{"formula": "orthorhombic Al2NP", "sg": "Pmc21, no. 26", "case": "ε_[010] = -3%, uniaxial", "xc": "HSE", "calculated VBM–CBM gap [eV]": 1.63}
{"formula": "InRhF6", "sg": "R-3", "xc": "r²SCAN", "static relative permittivity": 5.4}
{"formula": "La6MnZnN2", "sg": "I4/mmm", "xc": "MACE-MPA-0 (machine-learned potential)", "cell volume per atom [Å³ per atom]": 24.7}
{"formula": "Ti2InN MAX phase", "xc": "r2SCAN+rVV10", "mean density of states in a window of roughly ±0.2 eV centred on EF [states/eV per atom]": 0.522}
{"formula": "trigonal In3BN3P", "sg": "P3m1, no. 156", "case": "under biaxial strain of -1% in the (11-20) plane", "xc": "optB88-vdW", "cell volume per atom [Å³ per atom]": 15.2}
{"formula": "LiCu2VSe2S2", "sg": "P2", "xc": "GGA-PBEsol", "remark": "doubtful", "static relative permittivity": 7.0}
{"formula": "monoclinic BaSrAsSbO6", "sg": "Cm, no. 8", "xc": "GGA-PBEsol", "E_form [eV atom⁻¹]": -2.04}
{"formula": "cubic Y6LuScO2", "sg": "Fm-3m, no. 225", "xc": "OFR2", "cell volume per atom [Å³ per atom]": 22.9}
{"formula": "Al2O3", "sg": "P63/mmc", "xc": "r²SCAN", "lowest zone-center optical phonon frequency (negative if imaginary) [cm-1]": 159.1, "Tr(κL)/3 at 300 K [W/m·K]": 15.57, "lattice thermal conductivity perpendicular to the c axis at 300 K [W/m·K]": 15.16, "c-axis lattice thermal conductivity at 300 K [W/m·K]": 16.39, "κl,avg (300 K, no isotope scattering) [W/m·K]": 15.58, "experiment": "Al2O3 (alumina): thermal conductivity 30 W/(m K) (ceramic, 298 K); Al2O3 (corundum, R-3c): thermal conductivity 30 W/(m K) (in the basal plane, 298 K); Al2O3 (α (sapphire), R-3c): thermal conductivity 35 W/(m K) (single crystal, along c)"}
{"formula": "tetragonal LaPtGe", "sg": "I41md, no. 109", "xc": "vdW-DF-cx", "mean density of states in a window of roughly ±0.2 eV centred on EF [states/eV per atom]": 0.628}
{"formula": "tetragonal CrCu2ScN", "sg": "P4/mmm, no. 123", "xc": "PET-OMat-S (machine-learned potential)", "cell volume per atom [Å³ per atom]": 12.7}
{"formula": "tetragonal Y3PdAg2", "sg": "P4/mmm, no. 123", "xc": "PET-MAD-S 1.6 (machine-learned potential)", "cell volume per atom [Å³ per atom]": 23.1}